Computed values

Formula  Space group  Case  Method  Remark  a-axis κ$_{ph}$ within one 100 nm crystallite [W/m·K]  Phonon thermal conductivity in the b direction inside one 100 nm grain [W/m·K]  Lattice thermal conductivity along the c axis within a single 100 nm grain [W/m·K]
α-hafnium nitride bromide  -  300 K  r2SCAN+rVV10  -  11  7.8  0.50
KPrF$_{4}$ (potassium praseodymium fluoride)  Pnma  600 K  r2SCAN meta-GGA  -  1.2  1.9  0.88
ussingite (Na$_{2}$AlSi$_{3}$O$_{8}$(OH))  -  300 K  r2SCAN meta-GGA  -  2.1  2.0  1.8
CsGdMnSe$_{3}$ (cesium gadolinium manganese selenide)  Cmcm  300 K  r2SCAN+rVV10  -  1.9  0.49  1.2
BaEu2PdO5  P4/mbm  at 300 K  r2SCAN meta-GGA  -  1.8  1.8  2.1
orthorhombic argentic fluoride  -  300 K  r2SCAN meta-GGA  -  3.3  4.0  1.1
LaCdSbO  P4/nmm  300 K  r2SCAN meta-GGA  -  2.0  2.0  0.89
Ba4Mn3ZrO12  R-3m  at 600 K  r2SCAN+U  -  2.3  2.3  2.7
CuAuIn$_{2}$S$_{4}$ (copper gold indium sulfide)  Fmm2  300 K  r2SCAN meta-GGA  -  3.2  1.4  0.96
MnCrVSe$_{4}$ (manganese chromium vanadium selenide)  Cm  600 K  r2SCAN meta-GGA  metallic, and in good metals electrons carry most of the heat; the lattice part leaves out scattering by electrons, so may be too high  1.3  1.7  1.1
Ca$_{2}$BiSbO$_{6}$  R3  600 K  r2SCAN meta-GGA  -  1.8  1.8  1.5
KNa$_{2}$GaO$_{3}$ (potassium sodium gallium oxide)  Pnma  300 K  r2SCAN meta-GGA  -  1.4  2.0  1.2
La2OSeF2  R-3m  at 600 K  r2SCAN meta-GGA  -  1.9  1.9  1.1
Ce$_{2}$AuP$_{2}$O  P-1  600 K  r2SCAN meta-GGA  -  1.7  0.94  0.79
CsErSiS$_{4}$  P2$_{1}$2$_{1}$2$_{1}$  300 K  r2SCAN+rVV10  -  0.85  1.3  0.39
Ca$_{2}$Co$_{3}$O$_{8}$ (calcium cobalt oxide)  P-1  600 K  r2SCAN+U  -  6.9  6.7  4.8